## Ru(PF3)2(ads) → Ru(PF3)(ads) + PF3(ads) on Ru(0001)
harmonic transition-state theory on rev-vdW-DF2 results
remark: this method missed its lab check on barriers; a bond is so stretched that an adsorbate may be little more than its pieces; a ligand is bound by another atom than usual; an earlier saddle may be higher
log10 of the reverse rate coefficient in s⁻¹ per surface site at 300 °C, for unit coverages of the reacting species: 4.0